Compound & System & Theory & Remark & avg. reaction energy, zero to current coverage [eV] \\
\hline
clean amorphous InGaZnO₄ surface after O-to-S exchange at 3.4 sites per nm² & reaction O(surface) + 1/2 S2(g) → S(surface) + 1/2 O2(g), 1.16 nm^2 surface supercell & r2SCAN+rVV10 & not checked against measurements; one patch of a glass that a learned potential made & 0.45 \\
Cl-terminated Si₀.₅Ge₀.₅(100)-(2×1) (one Cl per dimer atom) after adsorption of 1.6 O atoms/nm² & reaction H2O(g) → O(surface) + H2(g), 1.23 nm^2 surface supercell & HSE06//r2SCAN+rVV10 & r2SCAN+rVV10 missed its lab check on metals; a rebuilt layer, which a real surface needn't reach; one random arrangement of the alloy & -0.88 \\